rhombohedral Mg2Pd4GaSn in R-3m, No. 166 was studied in r2SCAN, where its elastic constant (C11) equals 205 GPa, its elastic constant (C12) equals 97.4 GPa, its elastic constant (C13) equals 85.6 GPa, its elastic constant (C33) equals 216 GPa, its elastic constant (C44) equals 40.0 GPa and its elastic constant (C14) equals -19.4 GPa.

Within r²SCAN+rVV10 shifted to the HSE06 gap, monoclinic rhodium(III) iodide (RhI3) in C2/m, No. 12 is found to have a calculated onset above band gap of 0.13 eV, an onset of direct absorption at 10 per μm of 2.25 eV, a direct absorption at 589 nm of 3.3 per μm and an efficiency of an ideal solar cell 0.5 μm thick by direct absorption of 20.5 %.

monoclinic KNiGa2(PO4)3·2H2O in C2/c, No. 15 was studied in HSE06, where its calculated band gap equals 6.0 eV.

Within r2SCAN, La11Cu4Si6 in C2/m is found to have an elastic constant (C11) of 91.1 GPa, an elastic constant (C12) of 40.4 GPa, an elastic constant (C13) of 37.4 GPa, an elastic constant (C22) of 102 GPa, an elastic constant (C23) of 43.0 GPa and an elastic constant (C33) of 85.8 GPa.

Within r²SCAN+rVV10, triclinic C22H26Cd2N8O18 in P-1, No. 2 is found to have an electrons per atom (filled shells, N 2p) of 2.9, a band centre from the valence band top (filled shells, N 2p) of -4.77 eV, an electrons per atom (filled shells, H 1s) of 0.5 and a band centre from the valence band top (filled shells, H 1s) of -5.97 eV.

tetragonal Mn2Co2NiRhAl2 in P-4m2, No. 115 was studied in r2SCAN, where its field gradient Vzz (Mn) equals -1.17 ×10²¹ V/m², its field gradient's asymmetry (Mn) equals 0.95, its quadrupole coupling size (Mn) equals 9.30 MHz, its highest NQR line (Mn) equals 2.48 MHz, its field gradient Vzz (Ni) equals 0.06 ×10²¹ V/m² and its field gradient's asymmetry (Ni) equals 0.00.

Within r²SCAN+rVV10, monoclinic Rb2PbSn2S4 in C2/m, No. 12 is found to have a field gradient Vzz (Sn) of -13.5 ×10²¹ V/m² and a field gradient's asymmetry (Sn) of 0.02.

tetragonal La2Pt3AgAs4 in P-4m2, No. 115 was studied in r2SCAN, where its colour CIELAB (L*) equals 73, its colour CIELAB (a*) equals -2, its colour CIELAB (b*) equals -2 and its colour CIELAB (C*) equals 3.